Calculated properties

When an unsupported (011) nanosheet comprising 8 cationic layers of m-ZrO<sub>2</sub> (P21/c) (H<sub>2</sub>O coverage of 4 per 38 Å² on each side) is calculated with r²SCAN+rVV10 (remark: not checked against measurements), the longitudinal surface stress along the 5.13 Å edge of the surface cell (negative if compressive) is 0.03 N/m, the in-plane surface stress normal to the 5.13 Å lattice vector (positive = tensile) is 0.26 N/m and the magnitude of the surface stress f<sub>xy</sub> (x along the 5.13 Å cell edge) is 0.30 N/m.